Simulation summary

crystal, symmetry, case, theory, remark, result
chalcopyrite InGaSb2, -, -, PET-MAD-S 1.6+D3(BJ) (machine-learned potential), -, bulk modulus 47 GPa
WMo2S5Te, Cm, "two-dimensional structure, 2 layers", rVV10, doubtful, ionization potential (IP) 4.53 eV